Computed values

When the fragmentation of gaseous BCl2Br⁺ to BClBr⁺ and a neutral Cl atom is calculated with ωB97M-V//ωB97X-D3(BJ) (remark: not checked against measurements), the energy of dissociation at 0 K is 1.46 eV.
We ran ωB97M-V//ωB97X-D3(BJ) on the gas-phase fragmentation reaction [Co(PF3)3]⁺ → [PF3]⁺ + Co(PF3)2 (remark: not checked against measurements; the double hybrid and the other functionals disagree) and found that its energy of dissociation at 0 K is 5.72 eV.
We ran LAK on r2SCAN geometries on an O atom (bonded to 3 In and 1 Zn; 2.74 Å from the defect) at an O vacancy holding two H (charge +2; as one H on metal and a hydroxyl; the missing O was bonded to 4 In; nearest metals In at 2.0 Å, In at 2.3 Å, In at 2.4 Å, In at 2.7 Å and In at 3.6 Å) in amorphous indium gallium zinc oxide with an atomic ratio of In:Ga:Zn = 2:1:1 (remark: such values missed their lab check; a learned potential made the glass) and found that its electric quadrupole coupling constant C_Q of the O-17 nucleus is 2.84 MHz.
When a substitutional B impurity at the As site (B_As) in monoclinic arsenic(III) selenide in P21/c, No. 14 (4e Wyckoff site, 3 Se neighbours, mean distance 2.42 Å) is calculated with hybrid DFT (HSE06) (remark: a charge may not be stable; a lower state may be missing), the (0/2-) charge transition level above the VBM is 2.04 eV and the (0/2-) charge transition level below the CBM is 0.02 eV.
We ran r2SCAN+rVV10 on Y,Si-codoped polar orthorhombic (Pca2_1) HfO2 with Y on 12.5% and Si on 6.25% of the cation sites and compensating vacancies on 3.12% of the O sites (zero pressure, one Hf26Y4Si2O62 SQS) (remark: the polar phase is strongly distorted) and found that its mean strain-clamped static permittivity, electronic plus ionic is 25.8, its long-axis (a) static dielectric constant, strain-clamped is 18.8, its static dielectric constant along b at fixed strain is 25.5 and its εc at fixed strain (static, polar axis) is 33.0.
When an O atom (bonded to 3 In; 2.90 Å from the defect) at an O vacancy (charge +2; the missing O was bonded to 3 In; nearest metals In at 2.3 Å, In at 2.5 Å, In at 3.0 Å, In at 3.2 Å and In at 3.5 Å) in amorphous indium gallium zinc oxide with an atomic ratio of In:Ga:Zn = 10:1:1 is calculated with DFT (r2SCAN) (remark: not checked against measurements; a learned potential made the glass; without the cell's charged background, about 0.2 eV higher per unit of positive charge; with the core hole its sign may differ), the initial-state ΔBE(O 1s) vs. the O mean in the defect-free film is 0.29 eV and the initial-state O 1s core-level shift (CLS) from the same atom's binding energy in the pristine structure is 0.04 eV.
When LaCu2 in P6/mmm, No. 191 (relaxed using the r2SCAN functional) is calculated with r2SCAN + SOC + Boltzmann transport with a constant mean free path (remark: the same calculation in r2SCAN missed its lab check; the mean Hall coefficient's sign depends on the scattering that is assumed), the low-field ordinary Hall constant at 295 K for a field applied along the a direction (positive if hole-like) is 0.286 ×10⁻¹⁰ m³/C, the ordinary Hall coefficient R0 in the low-field limit (T = 295 K, H ∥ c, negative for electrons) is 0.015 ×10⁻¹⁰ m³/C and the direction-averaged initial slope dρ_H/dB of the ordinary Hall resistivity at 295 K (negative if electron-like) is 0.195 ×10⁻¹⁰ m³/C.
We ran LAK on r2SCAN geometries on an O atom (bonded to 2 In and 2 Ga at 1.92 to 2.38 Å) in a-InGaZnO4 (cooling rate 270 K/ps) (pristine, quenched model 5) (remark: such values missed their lab check; a learned potential made the glass) and found that its electric quadrupole coupling constant C_Q of the O-17 nucleus is -2.26 MHz.
When LiTl in Pm-3m (r2SCAN structure) is calculated with HSE06 + Boltzmann transport with a constant mean free path (remark: the same calculation in r2SCAN missed its lab check), the nH(295 K) from the magnitude of the mean Hall coefficient is 59.0 ×10²² cm⁻³ and the Hall mobility per nm of mean free path at 295 K is 0.121 cm²/Vs.
When the band of the bend of OH bonded to Si (mixed with the motion of the slab's own bonds; the 2nd highest in wavenumber of 3 such; one mode per cell) at the reacting site before the step Hf-O-H* + ZrCl4 → Hf-O-ZrCl3* + HCl (earlier: HfCl4 binds at O-H and loses Cl as HCl, then H2O replaces the grafted group's Cl with OH, releasing HCl (three times)) on α-cristobalite SiO2(101) surface with 4.9 single silanol groups per nm² (slab model with a cell area of 1.6 nm²) is calculated with rev-vdW-DF2 (remark: such values missed their lab check in r2SCAN+rVV10), the wave number (harmonic) is 977 1/cm.
When orthorhombic copper germanium selenide in Imm2, No. 44 (r²SCAN geometry, a < c < b setting) is calculated with r2SCAN + Boltzmann transport with a constant mean free path (remark: not checked against measurements; it has a gap, or nearly one, in some functional, so may be no metal), the transverse orbital magnetoresistance ratio averaged over three axes for field times mean free path of 100 T nm is 2.4 %, the transverse orbital magnetoresistance ratio averaged over three axes for field times mean free path of 1000 T nm is 89 %, the longitudinal Lorentz-force magnetoresistance Δρ/ρ0 (three-axis mean, B × mean free path = 100 T nm) is 0.75 % and the longitudinal Lorentz-force magnetoresistance Δρ/ρ0 (three-axis mean, B × mean free path = 1000 T nm) is 10 %.
When C2H2 on clean Mo(110) (not dissociated, surface concentration 0.89E14 cm-2) is calculated with r2SCAN+rVV10, the shortest interfacial C-Mo bond, adsorbate C to substrate Mo is 2.15 Å, the largest change in d(C–C) from the free to the adsorbed molecule is 0.225 Å and the largest C-H bond length change upon adsorption is 0.034 Å.
When a substitutional Sn impurity at the Hf site complexed with an O vacancy (Sn_Hf–V_O) in baddeleyite-type hafnium dioxide (on O bonded to 3 Hf at 2.08 Å on average, magnetization 0 μB per cell at charge +2 and 1 μB per cell at charge +1, not the lowest-energy form at charge +1) is calculated with DFT (r2SCAN) (remark: one charge is never the lowest (negative U)), the total mass-weighted distortion ΔQ (+2/+1) is 3.94 amu^½ Å and the largest atomic displacement between the +2 and +1 charge states is 0.41 Å.
When an ordered monolayer of the thiol C18H38S (R-SH → RS* + H*, R = octadecyl, H* on a surface anion) on pristine (101) face of TiO2 in the anatase structure (areal density 5.17 nm⁻², 2-molecule supercell) is calculated with rev-vdW-DF2 (remark: this kind of calculation missed its lab check; such tilts were far too large; not every molecule is bonded to the surface; protons moved, so the layer isn't quite the equation's product), the mean θ_tilt (tail axis to surface normal) is 27 degrees.
When the reaction HCl* → Cl* + H* on Si-terminated tetragonal MoSi2(112) precovered with 3.2 CH per nm² (periodic surface cell of 1.24 square nanometres) is calculated with harmonic transition-state theory on RPBE//rev-vdW-DF2 (remark: any barrier to entering the layer is left out), the log10(reaction probability per collision from the gas) at 300 °C, site blocking by the layer ignored is -2.9.
When W(OH)F4* + H* → WF4* + H2O* on Si-terminated tetragonal WSi2(112) is calculated with optB88-vdW//rev-vdW-DF2 (remark: the same calculation in rev-vdW-DF2 missed its lab check; only an estimate, as no saddle converged), the E_act vs. separately adsorbed reactants is 2.38 eV.
When the aqueous cleavage of the Si-N bond of SiH3-NHSiH3 (a cluster model of hydrogen-rich nitride or polysilazane) by H3PO4 (3 further explicit waters, etchant at 1 mol/L, direct path with no adduct) is calculated with B3LYP-D4/C-PCM (remark: this method missed its lab check; ωB97M-V's Si-N barriers are far below those from measured etch rates), the ΔG(lower → upper point) at T = 25 °C using the barrier-determining pair from ωB97M-V is 61.5 kJ/mol.
We ran RPBE on rescaled r2SCAN geometries on C bound to the Ti vacancy in dititanium nitride (Ti2N) in P42/mnm, No. 136 (6 Ti and 1 N around C, counting Ti vacancy formation relative to pure Ti, C chemical potential set by diamond) (remark: not checked against measurements) and found that its heat of solution without zero-point correction is 2.88 eV.
When the reaction AlH(acac)* → Al(acac)* + H* on Co(0001) (acac: acetylacetonate) is calculated with harmonic transition-state theory on rev-vdW-DF2 (remark: this method missed its lab check on barriers), the log10 of the reverse rate constant in s⁻¹ at 300 °C, per site at unit coverages is 12.1.
We ran DFT (r2SCAN) on an O atom (bonded to 4 Zn; 2.68 Å from the defect) at an O vacancy holding two H (charge 0; as two H on metals; the missing O was bonded to 1 In and 3 Zn; nearest metals Zn at 2.0 Å, Zn at 2.1 Å, In at 2.4 Å, Zn at 2.6 Å and Zn at 2.6 Å) in indium zinc oxide (amorphous, 1 In per 5 Zn) (remark: such values missed their lab check; a learned potential made the glass) and found that its electric quadrupole coupling constant C_Q of the O-17 nucleus is 2.09 MHz and its η (EFG) is 0.76.
We ran DFT (PBEsol) on In-substituted polar orthorhombic Hf0.5Zr0.5O2 with In on 12.5% of cation sites and 3.12% of the O sites vacant to compensate it (unstressed, one Hf14Zr14In4O62 SQS, uniform polarization inversion, polar → tetragonal → reversed polar) (remark: not checked against measurements; the tetragonal structure is distorted) and found that its ferroelectric switching energy barrier is 27.6 meV per formula unit, its ΔE(reversed − initial), same dopant site occupancy is 8.6 meV per formula unit and its half the switched polarization along c is 42.6 μC/cm².
We ran ωB97M-V//ωB97X-D3(BJ) on gaseous CH2FCH2 (name: 2-fluoroethyl radical) and found that its F 2p character of the added electron's orbital in the dissociated anion is 87 %, its C 2p character of the added electron's orbital in the dissociated anion is 7 % and its RMS radius of the excess-electron orbital in the fragmented anion is 1.3 Å.
We ran DFT (r2SCAN) on a Ga atom (bonded to 4 O; 3.40 Å from the defect) at interstitial H (charge +1; as a hydroxyl; nearest metals Ga at 2.4 Å, Ga at 2.5 Å, In at 2.5 Å, Ga at 2.8 Å and Ga at 2.9 Å) in amorphous In-Ga oxide (In:Ga = 1:5) (remark: not checked against measurements; a learned potential made the glass; without the cell's charged background, about 0.2 eV higher per unit of positive charge; with the core hole its sign may differ) and found that its initial-state ΔBE(Ga 1s) vs. the Ga mean in the defect-free film is 0.40 eV and its initial-state Ga 1s core-level shift (CLS) from the same atom's binding energy in the pristine structure is 0.18 eV.
When the reaction HCOOH* → HCO* + OH* on Ru(0001) precovered with 1.3 (EtCp) per nm² (periodic surface cell of 1.59 square nanometres) is calculated with harmonic transition-state theory on optB88-vdW//rev-vdW-DF2 (remark: the same calculation in rev-vdW-DF2 missed its lab check on clean surfaces' barriers; an adsorbed state may be short-lived), the log10 of the reverse rate constant in s⁻¹ at 300 °C, per site at unit coverages is 5.2.
We ran DFT (r2SCAN) on a substitutional Hf impurity at the Mg site (Hf_Mg) in B1 magnesia (charge +2, atom: Mg with 6 O at 2.04 to 2.17 Å, 3.1 Å from the defect) and found that its net Bader charge on Mg in the ground state is 1.67 e and its shift in the QTAIM atomic charge of Mg from its value in the defect-free crystal is 0.00 e.
We ran transition-state theory on r2SCAN+rVV10 on H2 adsorbed on a full inhibitor layer of acetylacetone (enol) (bound by Hacac + OH* → C5H7O2* + H2O; 2.8 per nm²) on Cu2O(100) with 5.6 bridging OH per nm² (a model of copper's native oxide) (1.43 nm² cell) (remark: this method missed its lab check on layers' densities and losses) and found that its log10(A_des / s⁻¹) for molecular desorption at 250 °C is 12.2, its log10 of the first-order rate constant for molecular desorption in s⁻¹ at 150 °C is 12.8, its log10 of the first-order rate constant for molecular desorption in s⁻¹ at 250 °C is 12.7, its log10 of the first-order rate constant for molecular desorption in s⁻¹ at 350 °C is 12.6 and its log10 of the first-order rate constant for molecular desorption in s⁻¹ at 450 °C is 12.5.
We ran DFT (r2SCAN) on a substitutional B impurity at the Si site complexed with O on the N site (B_Si–O_N) in sinoite (disilicon dinitride oxide) (charge 0, atom: O with 2 Si at 1.64 to 1.65 Å, part of the defect) and found that its net Bader charge on O in the ground state is -1.62 e and its shift in the QTAIM atomic charge of O from its value in the defect-free crystal is 0.02 e.
When a surface Ni atom (bonded to 6 Al and 4 Ni, and to 2 Si of the adsorbate; 0.1 Å above the adsorbate-free surface's top heavy atom) beside intact adsorbed Si2H6 on bare NiAl (110) substrate (at a coverage of 1.08/nm²) is calculated with RPBE ΔSCF on r2SCAN+rVV10 geometries (remark: its lab check passed, but had no case like this; partly dissociated, with a bond stretched by over 18%), the EB(Ni 2p3/2) (EF = 0, calibrated to one experimental line) is 853.45 eV and the XPS chemical shift of Ni 2p3/2 from the substrate component is 0.57 eV.
We ran r2SCAN + T-matrix and Boltzmann transport on the Si interstitial (Si_i) in zincblende boron phosphide (with 1 × 10²⁰ cm⁻³ of charge-neutral defects) (remark: this method missed its lab check) and found that its avg. phonon-defect scattering rate (ΔIFC only, f = 1.5 THz) is 0.11 ns⁻¹, its avg. phonon-defect scattering rate (ΔIFC only, f = 2 THz) is 0.36 ns⁻¹, its avg. phonon-defect scattering rate (ΔIFC only, f = 3 THz) is 2.4 ns⁻¹, its avg. phonon-defect scattering rate (ΔIFC only, f = 4 THz) is 13 ns⁻¹, its avg. phonon-defect scattering rate (ΔIFC only, f = 6 THz) is 160 ns⁻¹ and its avg. phonon-defect scattering rate (ΔIFC only, f = 8 THz) is 120 ns⁻¹.
We ran LAK on r2SCAN geometries on an O atom (neighbours Ga at 1.81 Å (which has 4 O), Zn at 1.93 Å (4 O), Zn at 1.95 Å (4 O); 3.37 Å from the defect) at an O vacancy holding one H (charge -1; as H on metal; the missing O was bonded to 2 Ga and 1 Zn; nearest metals Zn at 1.6 Å, Ga at 1.8 Å, Zn at 3.0 Å, Ga at 3.2 Å and Zn at 3.3 Å) in gallium zinc oxide (amorphous, 1 Ga per 2 Zn) (remark: such values missed their lab check; a learned potential made the glass; metals trap two of the electrons, and in HSE06 such forms are almost never as stable as charge +1) and found that its electric quadrupole coupling constant C_Q of the O-17 nucleus is 5.32 MHz and its η (EFG) is 0.18.
When clean β-Si3N4(10-10) with an adsorbed O atom (surface coverage 0.76 /nm²) is calculated with r2SCAN+rVV10 (remark: not checked against measurements; a bond of the surface opens), the electronic adsorption energy ΔE_ads, exothermic negative is -6.70 eV and the adsorption energy E_ads, with ½ E(O2) as the adsorbate reference is -3.87 eV.
We ran rev-vdW-DF2 on the reaction SiHI2* → SiHI* + I* on Ni/Si-terminated NiSi(111) and found that its length of the breaking Si-I bond in the transition state is 3.08 Å, its imaginary frequency of the transition state (magnitude, rigid slab) is 104 1/cm, its q_ads(TS), net Bader charge is -0.12 e and its ΔZPE‡ (forward) is -0.02 eV.